Within B2GP-PLYP-D3(BJ)//ωB97X-D3(BJ), the gas-phase ion-pair formation e⁻ + Mo(MeCp)(CO)2(NO) → Mo(CO)2(NO)⁺ + MeCp⁻ + e⁻ (remark: not checked against measurements) is found to have a thermochemical threshold at 0 K of 10.42 eV.
the gas-phase reaction WH2Cp2 → WCp2 + H2 was studied in rev-vdW-DF2//PBE0-D3(BJ) (remark: not checked against measurements), where its 298 K enthalpy of reaction equals 187.7 kJ/mol.
Within B3LYP-D4/C-PCM, the third transition state in the aqueous cleavage of the Zr-O bond of Zr(OH)3-OZr(OH)3 (a cluster model of ZrO2) by H2O2 (keeping its O-O bond) (3 further explicit waters, etchant at 1 mol/L, a path on which the metal first binds the new group; at this point: Zr-O forms and 3 H transfers) is found to have a Zr–O(leaving group) distance of 2.004 Å, an unsigned wavenumber of the imaginary mode of 1109 cm⁻¹, a Zr···O distance for the bond being formed of 2.258 Å and a bond angle between the attacking and departing groups of 98 degrees.
Within r2SCAN+rVV10, amorphous SrTiO₃ (remark: a learned potential made the glass) is found to have a mass density of 4.22 g/cc.